When LiNi$_2$Cu$_9$ (P$\bar{3}$m1) is calculated with r²SCAN, the isotropic aggregate V$_S$ is 2.479 km s⁻¹ and the Debye temperature from elastic constants is 370.2 K.

We ran BEEF-vdW on HfZrCl4Br4 (P2) and found that its HfCl$_2$Br$_2$–ZrCl$_2$Br$_2$ mixing energy (P2/c endmembers as reference) is -0.175 meV atom⁻¹.